Crystal	Space group	System	lab value	Theory	Remark	Conduction-band effective mass [m0]
rhombohedral SrLa2SnO6	#146	(0001)-plane biaxial strain: +1%	-	r2SCAN	-	0.56
triclinic C5H4N2O3S2	#2	-	-	HSE06+D3(BJ)	-	2.28
orthorhombic BaBiCuSe3	#63	-	-	PBEsol	-	0.26
monoclinic HfMnO4	#14	-	-	PBEsol	doubtful	0.68
Rb2K2ZnBi2	R-3m	-	-	HSE06	-	0.19
tetragonal KLiWO4 (lithium potassium tungstate)	#82	-	-	HSE06	-	0.73
cubic Xe (xenon)	#225	at a pressure of 4 GPa	-	TASK	-	0.45
rutile SnO2	P42/mnm	+3% biaxial strain in the (100) plane	unstrained SnO2 (P42/mnm): electron mass 0.3 m_e (density-of-states)	WC	doubtful: the gap is so narrow that the bands may be inverted	0.23
orthorhombic K4Li2AlGaP4	#23	-	-	r2SCAN	-	0.68
CdPbSSe	R3m	-	-	LDA (VWN)	-	0.20
tetragonal ZrGeO4 (zirconium germanate)	#125	(001)-plane biaxial strain: +1%	-	HSE06	doubtful	1.21
trigonal La2SiBr2	#164	-	-	rev-vdW-DF2	doubtful: the gap is so narrow that the bands may be inverted	0.27